{"compound": "CuRuTi₄", "space_group": "P4/mmm, No. 123", "system": "cell parameters taken from Ti₄RuAg", "method": "GGA-PBEsol", "resistivity from phonons at 300 K (in the basal plane) [μΩ cm]": 16.72, "resistivity from phonons at 300 K (along c) [μΩ cm]": 45.27, "electron-phonon coupling constant λ": 0.233, "electrons' mean free path at 300 K [nm]": 8.281}